trigonal ScIn2Al3N6 (space group P3m1, #156) was studied in HSE06, where its calculated max. energy gap near E_F equals 1.796 eV and its calculated ε(lowest unoccupied) − ε(highest occupied) equals 1.796 eV.